## O-vacancy defect near the interface between SiO₂ and Si(110), layer: amorphous SiO₂, distance from interface 1: 0.2 Å, bonded atoms: 2 Si
r2SCAN results
remark: one site in one model; one charge is only metastable; the same calculation in HSE06 missed its lab check
transition level above valence band of Si (+1/0): -1.75 eV

## O vacancy near the interface of HfO₂/SiO₂ on Si(001), a-SiO₂ on the top Si(001) face, 2.2 Å into the SiO₂ from interface 1, site coordination 2 Si
HSE06 results
remark: one site in one model; one charge is only metastable; not converged with the cell's size; this method missed its lab check
transition level above valence band of Si (+2/0): -0.92 eV
transition level below conduction band of Si (+2/0): 2.05 eV
transition level above valence band of amorphous SiO2 (+2/0): 2.88 eV
transition level below conduction band of amorphous SiO2 (+2/0): 4.60 eV
transition level above valence band of amorphous HfO2 (+2/0): 2.27 eV
transition level below conduction band of amorphous HfO2 (+2/0): 3.28 eV